Simulation summary

Crystal & Space group & Case & Theory & Remark & Result \\
\hline
C$_{18}$H$_{4}$Cl$_{4}$As$_{4}$S$_{4}$ & P$\bar{1}$ & at 2 GPa & r²SCAN+D3(BJ)-ATM & - & volume per atom 14.3 Å3/atom \\
TiCu6Al & Pmm2 & - & HSE06 hybrid DFT & doubtful: it includes the strain energy of another functional's geometry & E$_{form}$ -0.07 eV/atom \\
PaRu2In & Fm-3m & -0.8% biaxial strain in the (001) plane & PET-MAD-S 1.6 (machine-learned potential) & - & minimum optical phonon frequency ω$_{min}$ at the Γ point (imaginary modes negative) 104.6 cm-1 \\
FeGaAl & Pmmm & - & r2SCAN meta-GGA & - & calculated band gap E$_{g}$ 0.00 eV \\
Pb4SSeTe2 & Imma & +4.5% shear strain between [010] and [001] & r2SCAN meta-GGA & - & calculated band gap E$_{g}$ 0.62 eV \\
ruthenium(VIII) oxide (RuO$_{4}$) & C2/c & -3% (100) biaxial strain & r²SCAN+D3(BJ) & - & average electron effective mass 2.26 m_0 \\
W$_{5}$As$_{4}$ & I4/m & - & r2SCAN meta-GGA & - & electronic density of states near the Fermi level (within about 0.2 eV) 0.366 states/eV per atom \\
TaNi$_{6}$Si & P4/mmm & - & PET-OMat-S (machine-learned potential) & without LO-TO splitting & maximum zone-center phonon frequency (no LO-TO splitting) 298 cm-1 \\
barium aluminum tantalate (Ba$_{2}$AlTaO$_{6}$) & Fm$\bar{3}$m & - & MACE-MPA-0+D3(BJ) (machine-learned potential) & - & incompressibility 170 GPa \\
Nb4Ta3Mo2 & P-3m1 & - & MACE-MPA-0 (machine-learned potential) & - & minimum optical phonon frequency ω$_{min}$ at the Γ point (imaginary modes negative) 82.99 cm-1 \\
In$_{7}$P$_{4}$As$_{3}$ & R3m & - & GW (G₀W₀@r²SCAN) & - & calculated lowest direct band-gap energy E$_{dir}$ 0.699 eV \\
PdO$_{2}$F$_{2}$ & P$\bar{1}$ & biaxially strained by +2.4% in the (100) plane, cell otherwise fixed & DFT-LDA & - & directionally averaged hole effective mass (harmonic mean) 3.050 m_0 \\